Formula  Space group  Functional  Result
Ac(CN2)Cl  P21/m  r2SCAN meta-GGA  minimum C–N interatomic distance 1.21 Å; minimum Ac–N interatomic distance 2.65 Å; minimum Ac–Cl interatomic distance 3.16 Å
Co2FeGe  #123  r2SCAN meta-GGA  minimum Co–Fe interatomic distance 2.47 Å; minimum Co–Ge interatomic distance 2.47 Å
Ti2Ru5SiB2  #127  r2SCAN meta-GGA  minimum Ru–B interatomic distance 2.16 Å; minimum Ru–Si interatomic distance 2.49 Å; minimum Ti–B interatomic distance 2.57 Å
Sr3Ca2Rh2  C2/m  r2SCAN meta-GGA  minimum Ca–Rh interatomic distance 2.83 Å; minimum Sr–Rh interatomic distance 3.10 Å
Y2ScIn3  #123  r2SCAN meta-GGA  minimum Sc–In interatomic distance 3.09 Å; minimum Y–In interatomic distance 3.25 Å
Cu2CrO4  #141  r2SCAN+U  minimum Cr–O interatomic distance 1.77 Å; minimum Cu–O interatomic distance 1.96 Å
MnAu5Al2  #55  r2SCAN meta-GGA  minimum Au–Al interatomic distance 2.67 Å; minimum Mn–Au interatomic distance 2.68 Å
IrCuIn4  #123  r2SCAN meta-GGA  minimum Cu–In interatomic distance 2.74 Å; minimum Ir–In interatomic distance 2.74 Å
ordered Rb1.5Na0.5Te  #72  r2SCAN+rVV10  minimum Na–Te interatomic distance 3.19 Å; minimum Rb–Te interatomic distance 3.52 Å
Sr4Pd2Cu  Cm  r2SCAN meta-GGA  minimum Pd–Cu interatomic distance 2.65 Å; dNN(Pd–Pd) 2.91 Å; minimum Sr–Pd interatomic distance 3.07 Å; minimum Sr–Cu interatomic distance 3.08 Å
Ca8As5S  #82  r2SCAN+rVV10  minimum Ca–S interatomic distance 2.89 Å; minimum Ca–As interatomic distance 2.92 Å
Sc8PdAg2  #12  r2SCAN meta-GGA  minimum Sc–Ag interatomic distance 2.70 Å; minimum Sc–Pd interatomic distance 2.72 Å
Ag4Zn6F19  #5  r2SCAN meta-GGA  minimum Zn–F interatomic distance 1.91 Å; minimum Ag–F interatomic distance 2.07 Å
C13H13BrF3NO5  P-1  r2SCAN+rVV10  minimum H–O interatomic distance 0.98 Å; minimum H–N interatomic distance 1.01 Å; minimum C–H interatomic distance 1.08 Å; minimum C–O interatomic distance 1.22 Å; minimum C–F interatomic distance 1.33 Å; dNN(C–C) 1.39 Å
CaPbMgCl6  P-31c  r2SCAN+rVV10  minimum Mg–Cl interatomic distance 2.51 Å; minimum Ca–Cl interatomic distance 2.71 Å; minimum Pb–Cl interatomic distance 2.90 Å
MnAl5  #189  r2SCAN meta-GGA  dNN(Al–Al) 2.64 Å; minimum Mn–Al interatomic distance 2.74 Å
CuNiSnS4  #74  r2SCAN meta-GGA  minimum Cu–S interatomic distance 2.28 Å; minimum Ni–S interatomic distance 2.34 Å; minimum Sn–S interatomic distance 2.52 Å
CeVOSe2  #12  r2SCAN meta-GGA  minimum V–O interatomic distance 2.05 Å; minimum Ce–O interatomic distance 2.34 Å; minimum V–Se interatomic distance 2.56 Å
C16H15Cl2NO2S  P-1  r2SCAN+rVV10  minimum C–H interatomic distance 1.08 Å; dNN(C–C) 1.33 Å; minimum C–N interatomic distance 1.39 Å; minimum O–S interatomic distance 1.43 Å; minimum C–Cl interatomic distance 1.71 Å
SbNS2Cl6  #71  r2SCAN+rVV10  minimum N–S interatomic distance 1.49 Å; minimum Sb–Cl interatomic distance 2.38 Å
CaBeP  P63/mmc  r2SCAN meta-GGA  minimum Be–P interatomic distance 2.14 Å; minimum Ca–Be interatomic distance 3.03 Å
C15H16N2O2  P21  r2SCAN+rVV10  minimum C–H interatomic distance 1.08 Å; minimum C–O interatomic distance 1.22 Å; minimum C–N interatomic distance 1.33 Å; dNN(C–C) 1.38 Å
Rb2BaP2O6  #12  r2SCAN meta-GGA  minimum P–O interatomic distance 1.53 Å; minimum Ba–O interatomic distance 2.65 Å; minimum Rb–O interatomic distance 3.00 Å
MgAu4Zn2Sn  #166  r2SCAN meta-GGA  minimum Au–Zn interatomic distance 2.63 Å; minimum Mg–Au interatomic distance 2.80 Å; minimum Au–Sn interatomic distance 2.93 Å
Fe12NiGe3  Pm-3m  r2SCAN meta-GGA  dNN(Fe–Fe) 2.47 Å; minimum Fe–Ge interatomic distance 2.51 Å; minimum Fe–Ni interatomic distance 2.52 Å
TiTaMnRh  #99  r2SCAN meta-GGA  minimum Ti–Mn interatomic distance 2.59 Å; minimum Ta–Mn interatomic distance 2.61 Å; minimum Ti–Rh interatomic distance 2.68 Å
SrCa2PuSe4  P2/m  r2SCAN+rVV10  minimum Ca–Se interatomic distance 2.94 Å; minimum Pu–Se interatomic distance 3.01 Å; minimum Sr–Se interatomic distance 3.06 Å
Zr6BP2  P-62m  r2SCAN meta-GGA  minimum Zr–B interatomic distance 2.52 Å; minimum Zr–P interatomic distance 2.77 Å
C4H6Cl4N2Te  #2  r2SCAN+rVV10  minimum C–H interatomic distance 1.09 Å; minimum C–N interatomic distance 1.15 Å; minimum Te–Cl interatomic distance 2.35 Å
Ta5Zn  #65  r2SCAN meta-GGA  minimum Ta–Zn interatomic distance 2.79 Å; dNN(Ta–Ta) 2.81 Å
CsBa2YBr8  #10  r2SCAN+rVV10  minimum Y–Br interatomic distance 2.80 Å; minimum Ba–Br interatomic distance 3.20 Å; minimum Cs–Br interatomic distance 3.56 Å
TaMnNi6  #123  r2SCAN meta-GGA  minimum Mn–Ni interatomic distance 2.53 Å; dNN(Ni–Ni) 2.53 Å; minimum Ta–Ni interatomic distance 2.55 Å